SrPb2SnTe4 (P4/mmm), +2.25% shear strain between [110] and [001]
functional: r2SCAN
mean distance to the nearest neighbour: 3.235 Å
shortest distance from Sn to its first shell of neighbours: 3.205 Å
longest distance from Sn to its first shell of neighbours: 3.268 Å

KCdGeO3F (P-6m2), on the lattice of KSrGeO3F
functional: r2SCAN
mean distance to the nearest neighbour: 2.032 Å
mean distance from the Cd site to its 2 nearest neighbours: 2.304 Å

KGaBr6 (P1, triclinic), same cell size and shape as RbGaBr6
functional: r2SCAN
mean distance to the nearest neighbour: 2.505 Å
mean distance from the K site to its 10 nearest neighbours: 3.684 Å

Mg2Hg2SSe3 (P3m1), on the lattice of Mg2Cd2SSe3
functional: HSE06
mean distance to the nearest neighbour: 2.557 Å
mean distance from the Hg site to its 4 nearest neighbours: 2.623 Å

TiCo2NiSi5 (P3m1), +1.6% uniaxial strain along [11-20], other dimensions held
functional: r2SCAN
mean distance to the nearest neighbour: 2.316 Å
shortest distance from Ni to its first shell of neighbours: 2.329 Å
longest distance from Ni to its first shell of neighbours: 2.501 Å

RbInBiH (P3m1, trigonal), same cell size and shape as CsInBiH
functional: r2SCAN+rVV10
mean distance to the nearest neighbour: 2.386 Å
mean distance from the Rb site to its 3 nearest neighbours: 2.907 Å

TaMo (Fd-3m, cubic), same cell size and shape as WMo
functional: r2SCAN
mean distance to the nearest neighbour: 2.736 Å
mean distance from the Ta site to its 8 nearest neighbours: 2.736 Å

M'-lutetium orthotantalate, ε_biax = +2% in the (100) plane, all other strains zero
functional: r2SCAN
mean distance to the nearest neighbour: 1.984 Å
shortest distance from Lu to its first shell of neighbours: 2.248 Å
longest distance from Lu to its first shell of neighbours: 2.722 Å

Mo3NbCN3 (Amm2, orthorhombic), same cell size and shape as Zr3NbCN3
functional: r2SCAN
mean distance to the nearest neighbour: 2.145 Å
mean distance from the Mo site to its 6 nearest neighbours: 2.299 Å

gray elemental selenium, [0001]–[1-100] shear strain: +2.25%
functional: HSE06+D3
mean distance to the nearest neighbour: 2.349 Å
shortest distance from Se to its first shell of neighbours: 2.349 Å
longest distance from Se to its first shell of neighbours: 2.349 Å

La2HfRh4Si3 (P-4m2, tetragonal), same cell size and shape as La2HfRh4Ge3
functional: r2SCAN
mean distance to the nearest neighbour: 2.669 Å
mean distance from the Si site to its first shell of neighbours: 2.523 Å

AgF2 (Cmce), +1.5% biaxial strain in the (010) plane, other dimensions held
functional: r2SCAN+D3(BJ)
mean distance to the nearest neighbour: 2.088 Å
shortest distance from Ag to its first shell of neighbours: 2.088 Å
longest distance from Ag to its first shell of neighbours: 2.088 Å

Ba2ZnAsSb (Cmc21), on the lattice of Sr2ZnAsSb
functional: HSE06
mean distance to the nearest neighbour: 2.785 Å
mean distance from the Ba site to its first shell of neighbours: 3.503 Å

wolframite nickel(II) tungstate, +4.5% [010] uniaxial strain, lateral dimensions fixed
functional: HSE06
mean distance to the nearest neighbour: 1.877 Å
shortest distance from O to its first shell of neighbours: 1.802 Å
longest distance from O to its first shell of neighbours: 2.193 Å

MgZnSSe (R3m, rhombohedral), ε_biax = +2% in the (10-10) plane, all other strains zero
functional: PBEsol
mean distance to the nearest neighbour: 2.410 Å
shortest distance from S to its first shell of neighbours: 2.352 Å
longest distance from S to its first shell of neighbours: 2.469 Å

Hg6S2Se3Te (Pm, monoclinic), same cell size and shape as Cd6S2Se3Te
functional: r2SCAN
mean distance to the nearest neighbour: 2.609 Å
mean distance from the Hg site to its 4 nearest neighbours: 2.654 Å

Hf2RhZn3 (P4mm, tetragonal), same cell size and shape as Hf2RhAu3
functional: r2SCAN
mean distance to the nearest neighbour: 2.764 Å
mean distance from the Zn site to its 10 nearest neighbours: 2.881 Å

tetramanganese nitride (Pm-3m, cubic), +1.6% [111] uniaxial strain, lateral dimensions fixed
functional: PBEsol
remark: doubtful
mean distance to the nearest neighbour: 2.005 Å
shortest distance from Mn to its first shell of neighbours: 1.854 Å
longest distance from Mn to its first shell of neighbours: 2.636 Å

Na2SrBe2F8 (R-3m, rhombohedral), [11-20]–[1-100] shear strain: +3.6%
functional: HSE06
mean distance to the nearest neighbour: 1.750 Å
shortest distance from Na to its first shell of neighbours: 2.365 Å
longest distance from Na to its first shell of neighbours: 3.062 Å

SrN (C2/m), +6.75% shear strain between [100] and [010]
functional: r2SCAN
mean distance to the nearest neighbour: 2.219 Å
shortest distance from N to its first shell of neighbours: 1.219 Å
longest distance from N to its first shell of neighbours: 2.636 Å

europium diselenide (P4/nmm, tetragonal), same cell size and shape as LaSe2
functional: PBEsol
mean distance to the nearest neighbour: 2.981 Å
mean distance from the Eu site to its 9 nearest neighbours: 3.105 Å

CdZn4SeTe4 (Cm, monoclinic), [0001]–[1-100] shear strain: +3.6%
functional: r2SCAN
mean distance to the nearest neighbour: 2.609 Å
shortest distance from Zn to its first shell of neighbours: 2.458 Å
longest distance from Zn to its first shell of neighbours: 2.659 Å

InCu2SnBi (C2/m), on the lattice of InAu2SnBi
functional: r2SCAN
mean distance to the nearest neighbour: 2.735 Å
mean distance from the Cu site to its first shell of neighbours: 2.836 Å

Cd2SeTe (Cm, monoclinic), same cell size and shape as Sn2SeTe
functional: r2SCAN+rVV10
mean distance to the nearest neighbour: 2.744 Å
mean distance from the Cd site to its first shell of neighbours: 2.745 Å

TiPtGe2 (Pmc21, orthorhombic), +3% [010] uniaxial strain, lateral dimensions fixed
functional: PBEsol
mean distance to the nearest neighbour: 2.563 Å
shortest distance from Ge to its first shell of neighbours: 2.513 Å
longest distance from Ge to its first shell of neighbours: 2.893 Å

β-tellurium(IV) oxide, +1.6% [001] uniaxial strain, lateral dimensions fixed
functional: HSE06+D3
mean distance to the nearest neighbour: 1.892 Å
shortest distance from O to its first shell of neighbours: 1.889 Å
longest distance from O to its first shell of neighbours: 2.124 Å

NbWMoS6 (P3m1, trigonal), +3% [11-20] uniaxial strain, lateral dimensions fixed
functional: r2SCAN+D3(BJ)
mean distance to the nearest neighbour: 2.423 Å
shortest distance from S to its first shell of neighbours: 2.410 Å
longest distance from S to its first shell of neighbours: 2.463 Å

Cu2GaFeO4 (P-6m2, hexagonal), [1-100]–[0001] shear strain: +2.25%
functional: HSE06
mean distance to the nearest neighbour: 1.887 Å
shortest distance from Fe to its first shell of neighbours: 2.021 Å
longest distance from Fe to its first shell of neighbours: 2.025 Å

tungstic oxide (P-421m, tetragonal), ε_biax = +1.5% in the (110) plane, all other strains zero
functional: HSE06
mean distance to the nearest neighbour: 1.783 Å
shortest distance from O to its first shell of neighbours: 1.755 Å
longest distance from O to its first shell of neighbours: 2.039 Å

CrSi2 (Fddd), +1.12% shear strain between [010] and [100]
functional: HSE06
mean distance to the nearest neighbour: 2.441 Å
shortest distance from Cr to its first shell of neighbours: 2.441 Å
longest distance from Cr to its first shell of neighbours: 2.517 Å

Fe14AlPb (Cmmm, orthorhombic), same cell size and shape as Fe14AlGe
functional: PBEsol
mean distance to the nearest neighbour: 2.377 Å
mean distance from the Pb site to its 8 nearest neighbours: 2.495 Å

Zn2Fe3Ge (R-3m, rhombohedral), same cell size and shape as Mg2Fe3Ge
functional: PBEsol
mean distance to the nearest neighbour: 2.560 Å
mean distance from the Zn site to its 16 nearest neighbours: 2.904 Å